First-principles data

Hf$_3$SeS$_5$, two-dimensional crystal | revPBE (remark: doubtful: it includes the strain energy of another functional's geometry) | mixing energy relative to isostructural HfSe$_2$ and HfS$_2$ sheets: -0.060 meV atom⁻¹